First-principles data

With r2SCAN + T-matrix and Boltzmann transport, we obtain for a chromium atom occupying a zinc lattice site in zincite (ZnO) (q = +2, S = 2/2, without phonon–carrier scattering, n_def = 1×10²⁰ cm⁻³) (remark: this method missed its lab check on dopants that give free carriers; the defect's scattering is probably a little low; leaves out scattering by the defect's spin or reorientation) an avg. phonon-defect scattering rate (ΔIFC only, f = 1.5 THz) of 1.3 ns⁻¹, an avg. phonon-defect scattering rate (ΔIFC only, f = 2 THz) of 4.5 ns⁻¹, an avg. phonon-defect scattering rate (ΔIFC only, f = 3 THz) of 47 ns⁻¹ and an avg. phonon-defect scattering rate (ΔIFC only, f = 4 THz) of 55 ns⁻¹.
With PBEsol (partly with r2SCAN force constants) + T-matrix and Boltzmann transport, we obtain for an arsenic atom occupying an oxygen lattice site in alpha-Ga2O3 (defect charge +5, off-center As resembling an interstitial next to a vacancy, scattering by free carriers excluded, 1e20 defects per cm³) (remark: the same calculation in r2SCAN missed its lab check on dopants that give free carriers; the defect's scattering is probably a little low) an avg. phonon-defect scattering rate (ΔIFC only, f = 1.5 THz) of 83 ns⁻¹, an avg. phonon-defect scattering rate (ΔIFC only, f = 2 THz) of 230 ns⁻¹, an avg. phonon-defect scattering rate (ΔIFC only, f = 3 THz) of 330 ns⁻¹, an avg. phonon-defect scattering rate (ΔIFC only, f = 4 THz) of 220 ns⁻¹, an avg. phonon-defect scattering rate (ΔIFC only, f = 6 THz) of 250 ns⁻¹ and an avg. phonon-defect scattering rate (ΔIFC only, f = 8 THz) of 260 ns⁻¹.
Calculations on the titanium interstitial in 4H-SiC (P63mc, hexagonal) (4H stacking, charge +2, 2 unpaired electrons, free carriers not scattering phonons, defect concentration 1×10²⁰ /cm³) with r2SCAN + T-matrix and Boltzmann transport (remark: this method missed its lab check on dopants that give free carriers; the defect's scattering is probably a little low; leaves out scattering by the defect's spin or reorientation) yield an avg. phonon-defect scattering rate (ΔIFC only, f = 2 THz) of 0.078 ns⁻¹, an avg. phonon-defect scattering rate (ΔIFC only, f = 3 THz) of 0.46 ns⁻¹, an avg. phonon-defect scattering rate (ΔIFC only, f = 4 THz) of 1.7 ns⁻¹, an avg. phonon-defect scattering rate (ΔIFC only, f = 6 THz) of 19 ns⁻¹, an avg. phonon-defect scattering rate (ΔIFC only, f = 8 THz) of 110 ns⁻¹ and an avg. phonon-defect scattering rate (ΔIFC only, f = 12 THz) of 170 ns⁻¹.
With PBEsol (partly with r2SCAN force constants) + T-matrix and Boltzmann transport, we obtain for interstitial Al in ZnInGaO4 (R3m) (ordered model, charge +3, no free-carrier scattering, 1e20 defects/cm³) (remark: the same calculation in r2SCAN missed its lab check on dopants that give free carriers; the defect's scattering is probably a little low; the real, disordered material conducts heat much less well) an avg. phonon-defect scattering rate (ΔIFC only, f = 0.5 THz) of 0.14 ns⁻¹, an avg. phonon-defect scattering rate (ΔIFC only, f = 1 THz) of 2.9 ns⁻¹, an avg. phonon-defect scattering rate (ΔIFC only, f = 1.5 THz) of 78 ns⁻¹, an avg. phonon-defect scattering rate (ΔIFC only, f = 2 THz) of 120 ns⁻¹, an avg. phonon-defect scattering rate (ΔIFC only, f = 3 THz) of 130 ns⁻¹ and an avg. phonon-defect scattering rate (ΔIFC only, f = 4 THz) of 130 ns⁻¹.
With r2SCAN + T-matrix and Boltzmann transport, we obtain for interstitial P in bixbyite In2O3 (Ia-3) (charge +5, no free-carrier scattering, 1e20 defects/cm³) (remark: this method missed its lab check on dopants that give free carriers; the defect's scattering is probably a little low; rough, as an atom is too loosely held to be harmonic) an avg. phonon-defect scattering rate (ΔIFC only, f = 0.5 THz) of 2.0 ns⁻¹, an avg. phonon-defect scattering rate (ΔIFC only, f = 1 THz) of 86 ns⁻¹, an avg. phonon-defect scattering rate (ΔIFC only, f = 1.5 THz) of 230 ns⁻¹, an avg. phonon-defect scattering rate (ΔIFC only, f = 2 THz) of 220 ns⁻¹, an avg. phonon-defect scattering rate (ΔIFC only, f = 3 THz) of 240 ns⁻¹ and an avg. phonon-defect scattering rate (ΔIFC only, f = 4 THz) of 210 ns⁻¹.
Calculations on an oxygen atom occupying a tellurium lattice site in sphalerite ZnTe (1 x 10^20 uncharged defects per cm³, oxygen relaxed away from the ideal site) with r2SCAN + T-matrix and Boltzmann transport (remark: this method missed its lab check) yield an avg. phonon-defect scattering rate (ΔIFC only, f = 0.5 THz) of 0.45 ns⁻¹, an avg. phonon-defect scattering rate (ΔIFC only, f = 1 THz) of 36 ns⁻¹, an avg. phonon-defect scattering rate (ΔIFC only, f = 1.5 THz) of 45 ns⁻¹ and an avg. phonon-defect scattering rate (ΔIFC only, f = 2 THz) of 78 ns⁻¹.
Calculations on a chromium atom occupying an indium lattice site in zinc blende InP (F-43m, cubic) (charge state 0, 3 unpaired spins, defect concentration 1e20 cm⁻³) with r2SCAN + T-matrix and Boltzmann transport (remark: this method missed its lab check; leaves out scattering by the defect's spin or reorientation; rough, as its electronic state depends on the k-points) yield an avg. phonon-defect scattering rate (ΔIFC only, f = 0.5 THz) of 12 ns⁻¹, an avg. phonon-defect scattering rate (ΔIFC only, f = 1 THz) of 220 ns⁻¹, an avg. phonon-defect scattering rate (ΔIFC only, f = 1.5 THz) of 55 ns⁻¹, an avg. phonon-defect scattering rate (ΔIFC only, f = 2 THz) of 42 ns⁻¹ and an avg. phonon-defect scattering rate (ΔIFC only, f = 3 THz) of 19 ns⁻¹.
With r2SCAN + T-matrix and Boltzmann transport, we obtain for the iron interstitial in rock salt MgO (q = +3, S = 5/2, without phonon–carrier scattering, n_def = 1×10²⁰ cm⁻³) (remark: this method missed its lab check on dopants that give free carriers; the defect's scattering is probably a little low; leaves out scattering by the defect's spin or reorientation) an avg. phonon-defect scattering rate (ΔIFC only, f = 2 THz) of 370 ns⁻¹, an avg. phonon-defect scattering rate (ΔIFC only, f = 3 THz) of 660 ns⁻¹, an avg. phonon-defect scattering rate (ΔIFC only, f = 4 THz) of 590 ns⁻¹, an avg. phonon-defect scattering rate (ΔIFC only, f = 6 THz) of 330 ns⁻¹, an avg. phonon-defect scattering rate (ΔIFC only, f = 8 THz) of 250 ns⁻¹ and an avg. phonon-defect scattering rate (ΔIFC only, f = 12 THz) of 340 ns⁻¹.
With r2SCAN + T-matrix and Boltzmann transport, we obtain for the chromium interstitial in 2H-AlN (q = +3, S = 3/2, without phonon–carrier scattering, n_def = 1×10²⁰ cm⁻³) (remark: this method missed its lab check on dopants that give free carriers; the defect's scattering is probably a little low; leaves out scattering by the defect's spin or reorientation) an avg. phonon-defect scattering rate (ΔIFC only, f = 2 THz) of 0.45 ns⁻¹, an avg. phonon-defect scattering rate (ΔIFC only, f = 3 THz) of 3.1 ns⁻¹, an avg. phonon-defect scattering rate (ΔIFC only, f = 4 THz) of 18 ns⁻¹, an avg. phonon-defect scattering rate (ΔIFC only, f = 6 THz) of 96 ns⁻¹, an avg. phonon-defect scattering rate (ΔIFC only, f = 8 THz) of 150 ns⁻¹ and an avg. phonon-defect scattering rate (ΔIFC only, f = 12 THz) of 230 ns⁻¹.